{"compound": "Mn₃RuS₆", "space_group": "R3̄, #148", "system": "neutral missing manganese atom (site 2 of 2), 30-atom supercell", "method": "hybrid DFT (HSE06)", "remark": "not the ground state", "density of electronic states g(E) within roughly 0.4 eV on either side of the Fermi level [states/eV per atom]": 0.264, "DOS spin polarization near E_F [%]": 77.17, "total spin moment per cell [Bohr magnetons]": 26, "maximum spin magnetic moment on a single atom [Bohr magnetons]": 3.623}
{"compound": "Au₃Ni₃Te₈", "space_group": "R3̄m, #166", "system": "gold-site indium (6-fold site), substituted fraction x = 1/6", "method": "DFT (PBEsol)", "density of electronic states g(E) within roughly 0.4 eV on either side of the Fermi level [states/eV per atom]": 0.598}
{"compound": "TaHfTiSe₆", "space_group": "P1, #1", "method": "HISS", "density of electronic states g(E) within roughly 0.4 eV on either side of the Fermi level [states/eV per atom]": 0.286}
{"compound": "Pt8TeSe7", "space_group": "R3m", "method": "rev-vdW-DF2", "density of electronic states g(E) within roughly 0.4 eV on either side of the Fermi level [states/eV per atom]": 0.517, "ΔE_mix vs. R3̄m PtTe and R3̄m PtSe [meV/atom]": -0.168}
{"compound": "Sn₂PtLa", "space_group": "P2₁/m, #11", "system": "tin-site aluminum (site 1 of 3), substituted fraction x = 1/16", "method": "DFT (PBEsol)", "density of electronic states g(E) within roughly 0.4 eV on either side of the Fermi level [states/eV per atom]": 0.387}
{"compound": "Ga4NPAs2", "space_group": "Pmm2", "system": "Si substituting for P, 1 in 4", "method": "r²SCAN+SOC", "density of electronic states g(E) within roughly 0.4 eV on either side of the Fermi level [states/eV per atom]": 0.148}
{"compound": "ScTi3Fe8", "space_group": "R3m", "method": "DFT (r2SCAN)", "remark": "doubtful", "density of electronic states g(E) within roughly 0.4 eV on either side of the Fermi level [states/eV per atom]": 0.559, "DOS spin polarization near E_F [%]": -12.49, "maximum spin magnetic moment on a single atom [Bohr magnetons]": 2.534}
{"compound": "Mg2Pd3Sn3", "space_group": "P63/mcm", "method": "WC", "density of electronic states g(E) within roughly 0.4 eV on either side of the Fermi level [states/eV per atom]": 0.334}
{"compound": "Ca2GdO3", "space_group": "C2/m", "method": "DFT (r2SCAN)", "density of electronic states g(E) within roughly 0.4 eV on either side of the Fermi level [states/eV per atom]": 0.189, "maximum spin magnetic moment on a single atom [Bohr magnetons]": 7.022}
{"compound": "CaGa4", "space_group": "I4/mmm", "method": "r²SCAN+SOC", "density of electronic states g(E) within roughly 0.4 eV on either side of the Fermi level [states/eV per atom]": 0.221}
{"compound": "Ga₃TiO₆", "space_group": "R3, #146", "method": "optB88-vdW", "density of electronic states g(E) within roughly 0.4 eV on either side of the Fermi level [states/eV per atom]": 0.339, "DOS spin polarization near E_F [%]": 91.73, "maximum spin magnetic moment on a single atom [Bohr magnetons]": 0.806}
{"compound": "Ni₂BaGe", "space_group": "R3̄m, #166", "system": "nickel-site cobalt, substituted fraction x = 1/16", "method": "DFT (r2SCAN)", "density of electronic states g(E) within roughly 0.4 eV on either side of the Fermi level [states/eV per atom]": 0.665}
{"compound": "ordered Sn₀.₂Ge₀.₂Si₀.₆", "space_group": "C2/m, #12", "system": "neutral missing silicon atom (next to 1 Ge and 3 Sn), 30-atom supercell", "method": "DFT (r2SCAN)", "density of electronic states g(E) within roughly 0.4 eV on either side of the Fermi level [states/eV per atom]": 0.186}
{"compound": "delta-Al₃Pd₂", "space_group": "P3̄m1, #164", "system": "aluminum-site zirconium (6-fold site), dopant: Zr, 3.7%", "method": "hybrid DFT (HSE06)", "density of electronic states g(E) within roughly 0.4 eV on either side of the Fermi level [states/eV per atom]": 0.206}
{"compound": "Mo₄HfSc", "space_group": "F4̄3m, #216", "method": "BLYP", "density of electronic states g(E) within roughly 0.4 eV on either side of the Fermi level [states/eV per atom]": 0.844}
{"compound": "SnIn₃AuSb", "space_group": "Pmm2, #25", "method": "r²SCAN+D3(BJ)-ATM+SOC", "density of electronic states g(E) within roughly 0.4 eV on either side of the Fermi level [states/eV per atom]": 0.470}
{"compound": "ordered Sn₀.₂Ge₀.₈", "space_group": "C2/m, #12", "system": "neutral missing germanium atom (site 4 of 4), 30-atom supercell", "method": "mBEEF", "density of electronic states g(E) within roughly 0.4 eV on either side of the Fermi level [states/eV per atom]": 0.221}
{"compound": "In₂Pd₃S₂", "space_group": "R3̄m, #166", "system": "sulfur-site oxygen, substituted fraction x = 1/8", "method": "AM05", "density of electronic states g(E) within roughly 0.4 eV on either side of the Fermi level [states/eV per atom]": 0.445}
{"compound": "Sn₂Rh", "space_group": "I4/mcm, #140", "method": "HISS", "density of electronic states g(E) within roughly 0.4 eV on either side of the Fermi level [states/eV per atom]": 0.267}
{"compound": "Zn₈Cu₄Ag", "space_group": "C2/m, #12", "method": "DFT (r2SCAN)", "density of electronic states g(E) within roughly 0.4 eV on either side of the Fermi level [states/eV per atom]": 0.197}
{"compound": "Ti₄GeC₂P", "space_group": "P6̄m2, #187", "system": "neutral antisite phosphorus on the germanium sublattice, 32-atom supercell", "method": "DFT (PBEsol)", "density of electronic states g(E) within roughly 0.4 eV on either side of the Fermi level [states/eV per atom]": 0.433}
{"compound": "W₃TiN₄", "space_group": "Imm2, #44", "system": "neutral missing tungsten atom (site 1 of 2), 32-atom supercell", "method": "r²SCAN+SOC", "density of electronic states g(E) within roughly 0.4 eV on either side of the Fermi level [states/eV per atom]": 0.223}
{"compound": "Zr6CuGa2", "space_group": "P31m", "method": "optB86b-vdW", "density of electronic states g(E) within roughly 0.4 eV on either side of the Fermi level [states/eV per atom]": 1.163}
{"compound": "PdPt₂RuLa₆", "space_group": "R3, #146", "system": "neutral hydrogen interstitial defect, 30-atom supercell", "method": "hybrid DFT (HSE06)", "density of electronic states g(E) within roughly 0.4 eV on either side of the Fermi level [states/eV per atom]": 0.637}